[DFT (r2SCAN)] ZrPd15In4 (space group P4/mmm): average interband contribution to Im(ε) in the 800–2500 nm range = 34